Simulation summary

Ba-Ca-Sn compound BaCa2Sn3 [Cmcm, #63] by r2SCAN meta-GGA -> formation energy from the elements -0.8 eV per atom
Cs3YIr2Te6 (cesium yttrium iridium telluride) [C2/m, #12] by r2SCAN meta-GGA -> formation energy from the elements -0.9 eV per atom
BaGe (barium germanide) [P2_12_12_1, #19] by r2SCAN meta-GGA -> formation energy from the elements -0.7 eV per atom
La7Ti8Sb9O48 [P3, #143] by HSE06 hybrid DFT -> formation energy from the elements -2.6 eV per atom
LiCaB10 (lithium calcium boride) [Cmmm, #65] by r2SCAN meta-GGA -> formation energy from the elements -0.3 eV per atom
MgAl2Si10O24 [P1] by r2SCAN meta-GGA -> formation energy from the elements -3.0 eV per atom
K2Si4O9 [P-1, #2] by r2SCAN meta-GGA -> formation energy from the elements -2.8 eV per atom [observed: formation enthalpy = -4315.8 kJ/mol (triclinic, 298 K)]
BaCaSiO4 [Pnma, #62] by HSE06 hybrid DFT -> formation energy from the elements -3.1 eV per atom
CsZr18Se4S12 [Cmmm, #65] by r2SCAN meta-GGA -> formation energy from the elements -1.6 eV per atom
Ba4Sr3O2(O2)5 [C2/c] by HSE06 hybrid DFT -> formation energy from the elements -2.0 eV per atom
WReB4 (tungsten rhenium boride) [Pmma, #51] by r2SCAN meta-GGA -> formation energy from the elements -0.4 eV per atom
BaHfP2 [R-3m] by r2SCAN meta-GGA -> formation energy from the elements -1.3 eV per atom
CaCdO2 (calcium cadmium oxide) [Pnma, #62] by HSE06 hybrid DFT -> formation energy from the elements -1.9 eV per atom
CoNi2B (cobalt nickel boride) [Pnma, #62] by r2SCAN meta-GGA -> formation energy from the elements -0.2 eV per atom
Co20TaSe42 [P-3] by r2SCAN+rVV10 -> formation energy from the elements -0.3 eV per atom
CsTi9AlSn2Bi4 [P-6m2, #187] by r2SCAN+rVV10 -> formation energy from the elements -0.3 eV per atom